r²SCAN run on Cu3Co3Te8 [R-3m] finished: wavelength at the reflectance minimum = 410 nm, reflectivity at the dip = 42 %
r²SCAN run on ScHfAl6 [P4/mmm] finished: wavelength at the reflectance minimum = 720 nm, reflectivity at the dip = 46 %
r²SCAN run on Al₄Pd₂Li [R3̄m] finished: wavelength at the reflectance minimum = 500 nm, reflectivity at the dip = 21 %
r²SCAN run on CuRhSc₃ [Cmcm] finished: wavelength at the reflectance minimum = 440 nm, reflectivity at the dip = 32 %
r²SCAN run on Sc₄P₃ [R3̄m] finished: wavelength at the reflectance minimum = 610 nm, reflectivity at the dip = 26 %
r²SCAN run on PdNiNb [Pmmn] finished: wavelength at the reflectance minimum = 480 nm, reflectivity at the dip = 54 %
r²SCAN run on Ca3Pt7Al2 [R-3m] finished: wavelength at the reflectance minimum = 690 nm, reflectivity at the dip = 58 %
r²SCAN run on Sr2Pd3AgAs4 [P-4m2] finished: wavelength at the reflectance minimum = 440 nm, reflectivity at the dip = 21 %